Computed values

r2SCAN predicts that Sr4Pd3Sn [Pmm2] has a nearest-neighbour bond length d(Pd–Sn) of 2.70 angstrom, a NN Pd–Pd separation of 2.82 angstrom and a nearest-neighbour bond length d(Sr–Pd) of 3.13 angstrom.
r2SCAN gives monoclinic CuEuKH4 [P2_1/m] a nearest-neighbour bond length d(Cu–H) of 1.60 angstrom, a nearest-neighbour bond length d(Eu–H) of 2.47 angstrom and a nearest-neighbour bond length d(K–H) of 2.81 angstrom.
r²SCAN+U+rVV10 predicts that monoclinic CoCs2Br4 [P2_1/m] has a nearest-neighbour bond length d(Co–Br) of 2.40 angstrom and a nearest-neighbour bond length d(Cs–Br) of 3.52 angstrom.
r2SCAN gives orthorhombic PtCdPb2O6 [Cmmm] a nearest-neighbour bond length d(Pt–O) of 1.98 angstrom, a nearest-neighbour bond length d(Pb–O) of 2.20 angstrom and a nearest-neighbour bond length d(Cd–O) of 2.33 angstrom.